At the PBE0 level, Al3As2Sb [I-4m2] shows a calculated bandgap of 2.50 eV.
According to PBEsol0, Ta3NbO10 [Cm] has a calculated bandgap of 3.98 eV.
According to DFT-PBE, In4Al2P5As [Pm] has a calculated bandgap of 0.79 eV.
According to DFT-PBEsol, ordered W0.25Mo0.75N [P-6m2] (-1.5% [0001] uniaxial strain) has a calculated bandgap of 0.00 eV.
At the HSE06@PBE level, ordered Sn0.5Si4.5C [P3] ((0001) biaxial strain, ε = +2%) shows a calculated bandgap of 1.10 eV.
According to DFT-PBEsol, scandium lutetium oxide (ScLuO3) [P3m1] (-2% [1-100] uniaxial strain) has a calculated bandgap of 3.68 eV.
According to hybrid DFT (HSE06), Hf3SnO8 [P-43m] has a calculated bandgap of 5.46 eV.
At the HSE06@PBE level, Na2GeO3 (sodium germanate) [Cmc21] ((001) biaxial strain, ε = +1.5%) shows a calculated bandgap of 4.77 eV.